- Si(111) with 1/3 ML each of As, H and P under −0.8% strain: DFT-PBEsol grafting energy -0.167 eV per site